Computed values

We ran rev-vdW-DF2 on the band of the Ga-O stretch of O bonded to Ga and Si (one mode per cell) at the reacting site after the step O-SiH3* + H2O → O-SiH2(OH)* + H2 (earlier: SiH3(NiPr2) binds at O-H and loses NiPr2 as HNiPr2) on amorphous InGaZnO4 slab bearing 6.9 OH per square nanometer of surface (cell covering 1.2 square nanometres) (remark: not checked against measurements; one small patch, and a learned potential made the glass; the product may have lower forms) and found that its absolute IR intensity A per cell (E-field perpendicular to the surface) is 4.3 km/mol.
When the band of the torsion of OH bonded to Si (mixed with the bend of OH bonded to Hf; one mode per cell) at the reacting site after the step O-HfI3* + H2O → O-HfI2(OH)* + HI (earlier: HfI4 binds at O-H and loses I as HI) on α-cristobalite SiO2(101) with 4.9 single silanols per nm² (1.6 nm² cell) is calculated with r2SCAN+rVV10 (remark: not checked against measurements; the product may have lower forms; less sure, as it couples to atoms that were held), the absolute IR intensity A per cell (E-field perpendicular to the surface) is 2.3 km/mol.